{"compound": "NaLi3Cl4", "space_group": "Pm-3m", "method": "r2SCAN", "mean atomic volume [Å³ per atom]": 18}
{"compound": "ordered Ga0.6Al0.4As", "space_group": "Cm", "system": "point defect Te_As (site 4 of 5), 1 out of 15", "method": "LDA", "remark": "doubtful: it includes the strain energy of another functional's geometry", "substitution energy [eV]": 1.0}
{"compound": "(10-10)-oriented PtRh surface", "space_group": "R-3m", "system": "5.5 Å thick film", "method": "PBEsol", "mean density of states in a window of roughly ±0.2 eV centred on EF [states/eV per atom]": 1.822}
{"compound": "TiGeO4", "space_group": "Cmmm", "method": "r2SCAN", "calculated band gap Eg [eV]": 1.7}
{"compound": "PtMo", "system": "(001) slab, thickness ≈ 10 Å, indexed as {10-10} in the underlying hexagonal cell, Ir substituted for the outermost Pt", "method": "LDA", "average nearest-neighbor distance [Å]": 2.641, "distance between the outermost atomic planes [Å]": 7.735}
{"compound": "(100)-oriented ordered AgBr0.5I0.5 surface", "space_group": "C2/m", "system": "12.8 Å thick film", "method": "revPBE", "remark": "doubtful: the cells may differ in a second way, such as a distortion that only some of them made, so their differences needn't come from the stated change", "electron affinity [eV]": 3.8}
{"compound": "Co5Ni", "space_group": "P2/m", "system": "(001) surface, 6.0 Å film", "method": "LDA", "net magnetic moment μ [μB per atom]": 1.5}
{"compound": "TaFeLaKO6", "space_group": "P4mm", "system": "point defect V_O^× (site 2 of 4), periodic cell with 30 atoms", "method": "PBEsol", "remark": "not the ground state", "mean density of states in a window of roughly ±0.4 eV centred on EF [states/eV per atom]": 0.272, "near-EF spin polarization [%]": -76.13, "cell spin magnetic moment [μ_B]": 11.12, "largest atomic spin magnetic moment [μ_B]": 3.395}
{"compound": "rhombohedral chromium(III) bromide", "system": "2D sheet, 1 layer thick", "method": "r²SCAN+rVV10", "cleaving energy [J m-2]": 0.2}
{"compound": "hafnium(IV) telluride", "space_group": "P-3m1", "system": "2D sheet, 1 layer thick", "method": "PBE+D3(BJ)", "formation enthalpy [eV/atom]": -0.7}
{"compound": "Nb7TiN8", "space_group": "Pmm2", "system": "point defect V_N^× (site 3 of 4), periodic cell with 32 atoms", "method": "r2SCAN", "mean density of states in a window of roughly ±0.4 eV centred on EF [states/eV per atom]": 0.287}
{"compound": "VWSi4", "space_group": "C2/m", "system": "(100) surface, 7.9 Å film", "method": "MACE-MPA-0 (machine-learned potential)", "surface formation energy [J m-2]": 1.9}